First-principles data

formula & case & method & remark & result \\
\hline
methyl-functionalized amorphous SiO2 (model of SiOCH) with 2.8 Si-CH3/nm² and 1.4 OH/nm² & reaction O-H* + Cu(dmap)2 → O-Cu(dmap)* + Hdmap (Cu(dmap)2 = bis(1-dimethylamino-2-propoxo)copper), 1.45 nm² cell, gas at 10 Pa & transition-state theory on ωB97M-V//r2SCAN+rVV10 & r2SCAN+rVV10 missed its lab check on sticking probabilities; one patch of a glass that a learned potential made; the slab may have a lower form & lg(r_net / s⁻¹) per site, competing pathways excluded, T = 150 °C 3.6; lg(r_net / s⁻¹) per site, competing pathways excluded, T = 250 °C 4.1; lg(r_net / s⁻¹) per site, competing pathways excluded, T = 350 °C 4.0; lg(r_net / s⁻¹) per site, competing pathways excluded, T = 450 °C 3.9 \\
bare TiN(100) surface & reaction RuCpEt(CO)2 → Ru(C5H5)(CO)2* + Et* (RuCpEt(CO)2 = dicarbonyl(cyclopentadienyl)(ethyl)ruthenium) at a full inhibitor layer of butanethiol (bound by BuSH → C4H9S* + ½ H2; 5.6 per nm²), 1.78 nm² cell & optB88-vdW//r2SCAN+rVV10 & not checked against measurements; from a constrained structure, not a true saddle; the reference layer relaxed to a lower form & apparent activation energy relative to the separated reactants 5.18 eV; ΔETS, inhibited minus uninhibited surface, each at its best site 5.47 eV \\
amorphous HfO2 surface with an OH density of 6.7 nm⁻² & reaction [C2H5O]* + Hf(MeCp)2Me(OMe) → Me* + [C2H5O]Hf(MeCp)2(OMe) (Hf(MeCp)2Me(OMe) = methoxo(methyl)bis(methylcyclopentadienyl)hafnium) at a full inhibitor layer of ethanol (bound by EtOH + OH* → C2H5O* + H2O; 5.9 per nm²), 1.19 nm² cell & HSE06-D3(BJ)//r2SCAN+rVV10 & not checked against measurements; one patch of a glass that a learned potential made & energy of the adsorbed products relative to the separated reactants -0.08 eV; net reaction energy with reactants and products at infinite separation 0.61 eV \\
bare (111) face of copper & full inhibitor layer of CF3C2H4SH (bound by CF3C2H4SH → C3H4SF3* + ½ H2), 1.48 nm² cell, 6.1 molecules per nm² & optB88-vdW//r2SCAN+rVV10 & r2SCAN+rVV10 missed its lab check on layers' densities and losses & mean ΔEr per molecule -1.21 eV \\
bare W(110) & bis(acetylacetonato)dioxomolybdenum adsorbed on a full inhibitor layer of acetylacetone (enol) (bound by Hacac → C5H7O2* + ½ H2; 2.7 per nm²), 1.48 nm² cell & transition-state theory on r2SCAN+rVV10 & not checked against measurements; with estimated vibrations & Ea(molecular desorption, 250 °C) in the Arrhenius rate law 0.81 eV; log10 of the attempt frequency for molecular desorption in s⁻¹ at 250 °C 18.6; log10(k_des/s⁻¹) for molecular desorption at 150 °C 8.9; log10(k_des/s⁻¹) for molecular desorption at 250 °C 10.8; log10(k_des/s⁻¹) for molecular desorption at 350 °C 12.0 \\
bare Ru(0001) & reaction [C4H7O2]* + Ru(tmm)(CO)3 → [C4H7O2]Ru(tmm)(CO)2* + CO (Ru(tmm)(CO)3 = tricarbonyl(trimethylenemethane)ruthenium) at a full inhibitor layer of butanoic acid (bound by nPrCOOH → C4H7O2* + ½ H2; 6.3 per nm²), less one molecule per cell,, 1.57 nm² cell, gas at 10 Pa & transition-state theory on rev-vdW-DF2//r2SCAN+rVV10 & not checked against measurements; from a constrained structure, not a true saddle; with estimated vibrations & log10 of the surface reaction rate constant relative to the adsorbed state, k in s⁻¹, T = 250 °C -38.9 \\
O-precovered Mo(110) (θ = 0.5 ML, threefold hollows, 2×1 structure) & tetrakis(dimethylamido)hafnium adsorbed on a full inhibitor layer of (dimethylamino)trimethylsilane (bound by SiMe3(NMe2) → SiC3H9* + C2H6N*; 1.1 per nm²), 1.82 nm² cell & rev-vdW-DF2//r2SCAN+rVV10 & not checked against measurements; it binds more strongly between the inhibitors & molecular E_ads, negative for exothermic adsorption -0.73 eV \\
bare (0001) face of cobalt & reaction [C4H7O]* + MoO2Cl2 → Cl* + [C4H7O]MoO2Cl* at a full inhibitor layer of butanal (bound by butanal → C4H7O* + ½ H2; 6.1 per nm²), less one molecule per cell,, 1.47 nm² cell, gas at 10 Pa & transition-state theory on r2SCAN+rVV10 & not checked against measurements; from a constrained structure, not a true saddle; the reference layer relaxed to a lower form; the top may be a constrained point on the way into the layer; with estimated vibrations & log10 of the first-order pre-exponential factor for reaction of the adsorbed species in s⁻¹ at 400 °C 12.2; log10 of the surface reaction rate constant relative to the adsorbed state, k in s⁻¹, T = 400 °C 8.7 \\